First-principles data

Formula & Space group & Case & Method & Remark & Result \\
\hline
m-HfO$_{2}$ & - & Nb substitutional on Hf paired with a Si substitutional on Hf, total magnetic moment 2 μB for q = -1 and 1 μB for q = -2, metastable configuration at q = -2 & HISS & - & mass-weighted displacement ΔQ between the charge states (-1/-2) 2.59 amu^½ Å; largest displacement of an atom between the charge states (-1/-2) 0.14 Å \\
monoclinic ZrO$_{2}$ & P2$_{1}$/c, #14 & N substitutional on O, at the O site with 3 Zr neighbors (average distance 2.09 Å), spin moment 1 μB in the +4 charge state and 0 μB in the +3 charge state, with the +4 charge state in a metastable structure & DD-r2SCAN & it has rearranged away from the named sites; one charge is never the lowest (negative U); the spin is unsure & mass-weighted displacement ΔQ between the charge states (+4/+3) 2.19 amu^½ Å; largest displacement of an atom between the charge states (+4/+3) 0.16 Å \\
anatase (TiO$_{2}$) & - & N substitutional on O, spin magnetic moments of 0 and 1 μB in charge states +5 and +4, respectively & HISS & it has rearranged away from the named sites; one charge is never the lowest (negative U); an unsure charge correction & mass-weighted displacement ΔQ between the charge states (+5/+4) 2.78 amu^½ Å; largest displacement of an atom between the charge states (+5/+4) 0.31 Å \\
interstitial-type H defect near the interface of an orthorhombic HfO$_{2}$(100) layer on non-crystalline SiO$_{2}$ & - & amorphous SiO$_{2}$ layer, 0.9 Å away from interface 1, bonded to 1 oxygen when the charge is +1 and to 1 silicon when it is -1 & HSE & one site in one model; this method missed its lab check; includes rebonding & mass-weighted displacement ΔQ between the charge states (+1/-1) 9.8 amu^½ Å \\
missing O atom near the interface of noncrystalline SiO$_{2}$ with the β-Ga$_{2}$O$_{3}$(010) surface & - & 5.3 Å into the β-Ga$_{2}$O$_{3}$ layer from interface 1, site with 3 gallium neighbours & HSE & one site in one model; this method missed its lab check; includes rebonding & mass-weighted displacement ΔQ between the charge states (+2/0) 15.8 amu^½ Å \\
hexagonal La2O3 & P-3m1 & interstitial O, net spin 0 μB at charge 0 and 1 μB at charge -1, in a metastable form at charge 0 & r²SCAN & one charge is never the lowest (negative U) & mass-weighted displacement ΔQ between the charge states (0/-1) 6.12 amu^½ Å; largest displacement of an atom between the charge states (0/-1) 0.90 Å \\
rock-salt MgO & - & Rh substitutional on Mg, spin magnetic moments of 0 and 1 μB in charge states +1 and 0, respectively & r²SCAN & - & mass-weighted displacement ΔQ between the charge states (+1/0) 1.50 amu^½ Å; largest displacement of an atom between the charge states (+1/0) 0.21 Å \\
cubic Y$_{2}$O$_{3}$ & - & Mn substitutional on Y, on Y bonded to 6 O at 2.28 Å on average, magnetization 3 μB per cell at charge +1 and 4 μB per cell at charge 0 & HSE & - & mass-weighted displacement ΔQ between the charge states (+1/0) 3.06 amu^½ Å; largest displacement of an atom between the charge states (+1/0) 0.40 Å \\
diamond cubic Si & - & native Si interstitial, total magnetic moment 1 μB for q = +1 and 0 μB for q = 0, metastable configuration at q = +1 & HSE & one charge is never the lowest (negative U) & mass-weighted displacement ΔQ between the charge states (+1/0) 5.32 amu^½ Å; largest displacement of an atom between the charge states (+1/0) 0.82 Å \\
interface-adjacent O interstitial in the Al$_{2}$SiO$_{5}$/GaN(0001) heterostructure & - & depth 4.6 Å in a-Al$_{2}$SiO$_{5}$ from interface 2 (N-face GaN (000$\bar{1}$) against Al$_{2}$SiO$_{5}$), coordinated by 2 Al and 1 O at q = 0, by 2 Al at q = -2 & HSE & one site in one model; a metastable level; its depth differs with its charge; this method missed its lab check; includes rebonding & mass-weighted displacement ΔQ between the charge states (0/-1) 10.9 amu^½ Å \\
wurtzite ZnO & P63mc & Sb on Zn's site, net spin 1 μB at charge +2 and 0 μB at charge +1 & HISS & one charge is never the lowest (negative U) & mass-weighted displacement ΔQ between the charge states (+2/+1) 4.73 amu^½ Å; largest displacement of an atom between the charge states (+2/+1) 0.30 Å \\
O vacancy in the near-interface region of amorphous Al$_{2}$O$_{3}$ on a single WSe$_{2}$ layer & - & distance to interface 1 = 2.1 Å, in a-Al$_{2}$O$_{3}$, Al coordination number 3 & HSE06+D3(BJ) & one site in one model; not converged with the cell's size; a lower structure may be missing; this method missed its lab check; includes rebonding & mass-weighted displacement ΔQ between the charge states (+2/0) 14.5 amu^½ Å \\